DFT results

| compound | symmetry | system | method | result |
|---|---|---|---|---|
| V5Zn2Al | I4/mmm | - | PBEsol | min. optical phonon freq. at Γ (imag. as negative) 139.5 cm⁻¹ |
| C3Se2 | Cmce | on the lattice of C3S2 | HSE06+D3(BJ) | computed direct gap E_g,dir 1.837 eV |
| FeGeRuZr | F-43m | - | optPBE-vdW | volume 14.8 Å³/atom |
| IrRu8 | I4/mmm | - | SevenNet-l3i5 (machine-learned potential) | volume 14.0 Å³/atom |